First-principles data

Formula & Space group & Case & Method & Remark & Result \\
\hline
gas-phase reaction Al(N(CH3)2)2(hfac) → AlH(N(CH3)2)(hfac) + CH3NCH2 & - & hfac: hexafluoroacetylacetonate & RPBE//PBE0-D3(BJ) & the same calculation in ωB97M-V missed its lab check on main-group barriers & transition-state enthalpy relative to reactants at 298 K, one step 209.6 kJ mol⁻¹ \\
4H-SiC & P63mc & interstitial Rh, net spin 0 μB at charge +3 and 1 μB at charge +2 & DD-r²SCAN & - & E(2+/3+) - E$_{VBM}$ 0.71 eV; E$_{CBM}$ - E(2+/3+) 2.79 eV \\